Calculated properties

bare cubic TaN(100), distorted, HfCl4 adsorbed on a full inhibitor layer of butylphosphonic acid (bound by BuPO3H2 → PC4H10O3* + ½ H2; 5.2 per nm²), 1.54 nm² cell | r2SCAN+rVV10 (remark: includes a change in the slab's buckling; the ideal slab's distortion is peculiar to this cell) | nearest-neighbor distance from the molecule's Hf to inhibitor H 3.21 angstrom | precursor Hf height above the top non-hydrogen atom of the undisturbed layer 1.6 angstrom | q_Bader of the adsorbed molecule -0.09 e
molybdenum (110) surface with an ordered (2×1) oxygen adlayer in three-fold hollows at half-monolayer coverage, tetrakis(dimethylamido)hafnium adsorbed on a full inhibitor layer of (dimethylamino)trimethylsilane (bound by SiMe3(NMe2) → SiC3H9* + C2H6N*; 1.1 per nm²), A = 1.82 nm² per cell | r2SCAN+rVV10 (remark: it binds more strongly between the inhibitors) | nearest-neighbor distance from the molecule's Hf to inhibitor H 3.18 angstrom | precursor Hf height above the top non-hydrogen atom of the undisturbed layer 2.4 angstrom | q_Bader of the adsorbed molecule 0.03 e
amorphous HfO2 with 6.7 OH per nm², tetrakis(dimethylamido)hafnium adsorbed on a full inhibitor layer of benzotriazole (bound by benzotriazole + OH* → C6H4N3* + H2O; 4.2 per nm²), 1.19 nm² cell | r2SCAN+rVV10 (remark: one patch of a glass that a learned potential made) | nearest-neighbor distance from the molecule's Hf to inhibitor H 3.13 angstrom | precursor Hf height above the top non-hydrogen atom of the undisturbed layer 1.8 angstrom | q_Bader of the adsorbed molecule 0.01 e
w-CoO(0001) with a bridging OH density of 5.7 × 10¹⁴ cm⁻² (Co native oxide model), HfCl4 adsorbed on a full inhibitor layer of 3-hexyne (bound by hexyne + H* → C6H11*; 2.8 per nm²), A = 1.40 nm² per cell | r2SCAN+rVV10 | nearest-neighbor distance from the molecule's Hf to inhibitor H 2.89 angstrom | precursor Hf height above the top non-hydrogen atom of the undisturbed layer 2.3 angstrom | q_Bader of the adsorbed molecule 0.00 e
Cu(111) (clean surface), tetrakis(dimethylamido)hafnium adsorbed on a full inhibitor layer of butyltrihydroxysilane (bound by Si(nBu)(OH)3 → SiC4H11O3* + ½ H2; 5.4 per nm²), A = 1.48 nm² per cell | r2SCAN+rVV10 (remark: the reference layer relaxed to a lower form) | nearest-neighbor distance from the molecule's Hf to inhibitor H 3.00 angstrom | precursor Hf height above the top non-hydrogen atom of the undisturbed layer 3.8 angstrom | q_Bader of the adsorbed molecule 0.02 e
W(110) (clean surface), tetrakis(dimethylamido)hafnium adsorbed on a full inhibitor layer of 1-octanethiol (bound by OctSH → C8H17S* + ½ H2; 6.1 per nm²), less one molecule per cell,, A = 1.48 nm² per cell | r2SCAN+rVV10 | nearest-neighbor distance from the molecule's Hf to inhibitor H 3.36 angstrom | precursor Hf height above the top non-hydrogen atom of the undisturbed layer 3.5 angstrom | q_Bader of the adsorbed molecule 0.01 e
adsorbate-free (010) face of NiSi (Miller indices referred to the Pnma cell with b shortest), tetrakis(dimethylamido)hafnium adsorbed on a full inhibitor layer of butanethiol (bound by BuSH → C4H9S* + H*; 4.4 per nm²), less one molecule per cell,, A = 1.13 nm² per cell | r2SCAN+rVV10 (remark: crowded by its periodic images; the reference layer relaxed to a lower form; the slab has a lower form) | nearest-neighbor distance from the molecule's Hf to inhibitor H 3.09 angstrom | precursor Hf height above the top non-hydrogen atom of the undisturbed layer 3.4 angstrom | q_Bader of the adsorbed molecule 0.02 e
amorphous MoO₃ with 4.1 OH/nm² (model of the native oxide on Mo), tetrakis(dimethylamido)hafnium adsorbed on a full inhibitor layer of butanethiol (bound by BuSH + OH* → C4H9S* + H2O; 4.1 per nm²), A = 1.46 nm² per cell | r2SCAN+rVV10 (remark: one patch of a glass that a learned potential made) | nearest-neighbor distance from the molecule's Hf to inhibitor H 3.14 angstrom | precursor Hf height above the top non-hydrogen atom of the undisturbed layer 0.4 angstrom | q_Bader of the adsorbed molecule 0.06 e
(101)-oriented α-cristobalite SiO₂ with single ≡Si–OH groups at a surface concentration of 4.9 nm⁻², HfCl4 adsorbed on a full inhibitor layer of (dimethylamino)trimethylsilane (bound by SiMe3(NMe2) + H* → SiC3H9* + C2H7N; 2.5 per nm²), A = 1.63 nm² per cell | r2SCAN+rVV10 | nearest-neighbor distance from the molecule's Hf to inhibitor H 2.95 angstrom | precursor Hf height above the top non-hydrogen atom of the undisturbed layer 2.1 angstrom | q_Bader of the adsorbed molecule 0.00 e